compound & case & functional & remark & ε(+2/+1) − E$_{VBM}$, 4H-SiC [eV] \\
\hline
near-interface V_C at SiO$_{2}$/4H-SiC(1$\bar{1}$00) & at a depth of 2.0 Å in the 4H-SiC from interface 1, site bound to 4 Si & TASK & one site in one model; the defect moves or rebonds away from this site; includes a wider rearrangement of the stack; the same calculation in HSE06 missed its lab check & 1.28 \\